Calculated properties

We ran r2SCAN on HSE06 geometries on the Ca-Zn pair (Ca_Al–Zn_Al) in 2H-aluminum nitride (charge +1, spin 3/2, about Cs symmetry, nucleus: N with 2 Al at 1.86 Å, 1 Zn at 2.07 Å and 1 Ca at 2.19 Å, 3.74 Å from the atom with the most spin) (remark: a state with opposed spins is lower; the ground state is unsure) and found that its quadrupole coupling eQVzz/h of ¹⁴N is 4.83 MHz and its net spin on the atom (in its Voronoi cell) is 0.643 electrons. We ran r2SCAN on HSE06 geometries on the O-H pair (O_N–H_i) in h-boron nitride (at the measured lattice, charge +1, spin 1/2, about Cs symmetry, nucleus: N with 3 B at 1.46 Å, 1.81 Å from the atom with the most spin) and found that its quadrupole coupling eQVzz/h of ¹⁴N is 0.99 MHz and its net spin on the atom (in its Voronoi cell) is 0.171 electrons. When the Cd-Mg pair (Cd_Ga–Mg_Ga) in wurtzite gallium nitride (P63mc, no. 186) (charge -1, spin 1/2, about Cs symmetry, nucleus: N with 3 Ga at 1.90 to 1.93 Å and 1 Cd at 2.15 Å, 3.49 Å from the atom with the most spin, mean of 2 alike) is calculated with r2SCAN on HSE06 geometries, the quadrupole coupling eQVzz/h of ¹⁴N is -0.64 MHz and the net spin on the atom (in its Voronoi cell) is 0.068 electrons.